hydroxylated (101) face of α-cristobalite SiO2 with 4.9 OH nm⁻² present as single silanols, band of the torsion of OH bonded to Si (the lower in wavenumber of 2 such; one mode per cell) at the reacting site after the step O-H* + SiMe3(NEt2) → O-SiMe2(NEt2)* + CH4, 1.6 nm² cell; r²SCAN+rVV10 (remark: not checked against measurements; the product may have lower forms; less sure, as it couples to atoms that were held); IR intensity per cell with the field normal to the surface 2.5 km/mol